First-principles data

At the PBE level, LaScO$_3$ (P3m1, trigonal) (remark: doubtful: the cell is unstable against strain in DFT) shows an elastic stiffness coefficient c$_{11}$ of 181.8 GPa, an elastic stiffness coefficient c$_{12}$ of 135.1 GPa, an elastic stiffness coefficient c$_{13}$ of 63.68 GPa, an elastic stiffness coefficient c$_{33}$ of 110.4 GPa and an elastic stiffness coefficient c$_{44}$ of 54.20 GPa.
At the PET-OMAD-S+D3(BJ) (machine-learned potential) level, MgZn$_5$Se$_3$Te$_3$ (P3m1, trigonal) shows an elastic stiffness coefficient c$_{11}$ of 79.68 GPa, an elastic stiffness coefficient c$_{12}$ of 48.50 GPa, an elastic stiffness coefficient c$_{13}$ of 33.60 GPa, an elastic stiffness coefficient c$_{33}$ of 107.4 GPa and an elastic stiffness coefficient c$_{44}$ of -42.94 GPa.